First-principles data

cubic BiAgFr2Cl6 in Fm-3m / r2SCAN / mean high-frequency relative permittivity: 3.842 / long-wavelength refractive index n∞ averaged over polarisation directions: 1.960 / refractive index difference ne − no: 0.000